Simulation summary

1. orthorhombic SnZrSrBaO6 (Pmmm, #47), 1/1 superlattice: DFT (PBE) mean distance from Sr to its 12 nearest neighbours 2.939 Å